DFT results

1. tetragonal S1 Se2 Zn3 (#119): DFT-r2SCAN lattice constant a 3.942 Å, lattice constant c 16.71 Å
2. monoclinic In1 Pd1 (#12), Pb substitutional on In (Pb_{In}) (next to 5 In and 6 Pd), sublattice concentration 1/15: DFT-r2SCAN lattice constant a 13.23 Å, lattice constant b 4.435 Å, lattice constant c 7.604 Å, mean distance from the doped site to its 11 nearest neighbours 3.063 Å, change in volume per atom 0.771 %
3. fergusonite lutetium niobate (No. 15), antimony-on-lutetium substitution, 25% Sb: DFT-HSE06 lattice constant a 6.962 Å, lattice constant b 10.92 Å, lattice constant c 5.016 Å, mean distance from the doped site to its 8 nearest neighbours 2.419 Å, change in volume per atom 1.687 %
4. tetragonal Hf1 Ni6 Sb1 (#123), Ta substitutional on Hf (Ta_{Hf}), sublattice concentration 1/4: DFT-r2SCAN lattice constant a 3.694 Å, lattice constant c 7.336 Å, mean distance from the doped site to its 12 nearest neighbours 2.569 Å, change in volume per atom -0.520 %
5. rhombohedral Ga3 Rh4 Sc1 (#166): DFT-r2SCAN lattice constant a 4.321 Å, lattice constant c 21.00 Å, density 9.767 g/cm³, mean distance to the nearest neighbour 2.580 Å, shortest distance between two atoms 2.523 Å
6. Y5AgZn2 (Fmmm): DFT-r2SCAN lattice constant a 10.43 Å, lattice constant b 10.43 Å, lattice constant c 15.30 Å
7. triclinic Au1 P7 Zn4 (#1), intermediate pair: DFT-r2SCAN lattice constant a 7.297 Å, lattice constant b 7.587 Å, lattice constant c 8.695 Å, shortest distance between the two Au atoms 2.908 Å
8. FeCoNi3 (I4mm): DFT-r2SCAN lattice constant a 2.465 Å, lattice constant c 17.82 Å, density 8.920 g/cm³, mean distance to the nearest neighbour 2.459 Å, shortest distance between two atoms 2.451 Å
9. Ag3SF2 (C2/m): DFT-PBEsol lattice constant a 5.963 Å, lattice constant b 11.21 Å, lattice constant c 3.410 Å
10. tetragonal Cu2 Sn1 (#129), Ge substitutional on Sn (Ge_{Sn}), sublattice concentration 1/8: DFT-r2SCAN lattice constant a 3.882 Å, lattice constant c 6.150 Å, mean distance from the doped site to its 9 nearest neighbours 2.641 Å, change in volume per atom -1.582 %
11. tetragonal Ca2 Cu4 Mg1 Si3 (#115), Sb substitutional on Si (Sb_{Si}) (4-fold site), sublattice concentration 1/12: DFT-r2SCAN lattice constant a 4.093 Å, lattice constant c 10.21 Å, mean distance from the doped site to its 4 nearest neighbours 2.668 Å, change in volume per atom 1.757 %
12. monoclinic Al5 Co2 Ru3 (#10): DFT-r2SCAN lattice constant a 6.528 Å, lattice constant b 2.944 Å, lattice constant c 6.529 Å, density 7.358 g/cm³, mean distance to the nearest neighbour 2.505 Å, β of the conventional cell 90.01 °
13. Zr2Ni2Ag (P4/mbm), Co substituting for Ni, 1 in 12: DFT-r2SCAN lattice constant a 7.108 Å, lattice constant c 3.256 Å, mean distance from the doped site to its 9 nearest neighbours 2.659 Å, change in volume per atom -0.125 %
14. orthorhombic Cu2 Ge1 S2 Se1 (#44): DFT-r2SCAN lattice constant a 3.830 Å, lattice constant b 11.26 Å, lattice constant c 5.379 Å
15. monoclinic Mo1 Nb2 Te6 (#12): r²SCAN+D3(BJ) lattice constant a 17.54 Å, lattice constant b 3.635 Å, lattice constant c 8.066 Å, density 7.264 g/cm³, mean distance to the nearest neighbour 2.722 Å, β of the conventional cell 111.4 °
16. In2TeSe (P-6m2), Zn substituting for In (next to 1 In and 3 Te), 1 in 16: r²SCAN+D3(BJ) lattice constant a 4.183 Å, lattice constant c 16.89 Å, mean distance from the doped site to its 4 nearest neighbours 2.623 Å, change in volume per atom -2.045 %